DFT results

sixth intermediate in the aqueous cleavage of the Si-N bond of Si(NH2)2-NH in the ring Si(NH2)2NH(SiH2NH)3 (a cluster model of silicon nitride) by water (helped by H3PO4), 3 further explicit waters, etchant at 1 mol/L, associative path; at this point: adduct | B3LYP-D4/C-PCM | length of the Si–N bond to the leaving group: 1.855 Å | new Si–O bond length: 1.636 Å | angle between the newly bound group and the leaving group at the reaction center: 114 degrees